{"formula": "3C-SiC", "case": "point defect Bi_Si, defect charge of +1", "xc": "HSE06 (partly with r²SCAN force constants) + T-matrix", "remark": "not checked against measurements; the defect's scattering is probably a little low; a weak resonance can come from the cell's size; from a small supercell, whose images affect the defect strongly", "phonon frequency at the scattering resonance [THz]": 3.5}
{"formula": "zinc-blende GaAs", "case": "vacancy on Ga's site, defect charge of -3", "xc": "PBEsol (partly with r²SCAN force constants) + T-matrix", "remark": "not checked against measurements; the defect's scattering is probably a little low; a weak resonance can come from the cell's size; the change in the bonds probably reaches beyond the atoms calculated; from a small supercell, whose images affect the defect strongly; a lower structure may have been missed; this charge state may not be the stable one", "phonon frequency at the scattering resonance [THz]": 3.3}